r²SCAN gives LiAg$_3$Ru$_2$O$_6$ (lithium silver ruthenium oxide) [No. 12] a density of electronic states at ε$_F$ of 0.11 per eV per atom.
r²SCAN gives intermetallic CaAu$_6$In [No. 38] a density of electronic states at ε$_F$ of 0.33 per eV per atom.
r²SCAN gives intermetallic TmPdSn [No. 189] a density of electronic states at ε$_F$ of 0.33 per eV per atom.
r²SCAN predicts that intermetallic NbNiAl [No. 74] has a density of electronic states at ε$_F$ of 0.53 per eV per atom.
r²SCAN gives Au$_6$Ga$_2$Sb (gold gallium antimonide) [No. 12] a density of electronic states at ε$_F$ of 0.31 per eV per atom.
r²SCAN predicts that intermetallic La$_3$Pd$_2$Sn$_7$ [No. 65] has a density of electronic states at ε$_F$ of 0.33 per eV per atom.
r²SCAN gives ScZr2Al [I4/mmm] a density of electronic states at ε$_F$ of 0.84 per eV per atom.
r²SCAN predicts that intermetallic LaMg$_3$Ag$_4$ [No. 166] has a density of electronic states at ε$_F$ of 0.62 per eV per atom.
r²SCAN predicts that Ba$_{10}$TiRu$_4$O$_{20}$ (barium titanium ruthenium oxide) [No. 42] has a density of electronic states at ε$_F$ of 0.24 per eV per atom.
r2SCAN+rVV10 predicts that Y$_2$Te (yttrium telluride) [No. 62] has a density of electronic states at ε$_F$ of 0.70 per eV per atom.
r2SCAN+rVV10 predicts that La$_6$Ir$_2$AsSe$_3$ [No. 12] has a density of electronic states at ε$_F$ of 0.40 per eV per atom.
r²SCAN gives Nb3B4 [Immm] a density of electronic states at ε$_F$ of 0.28 per eV per atom.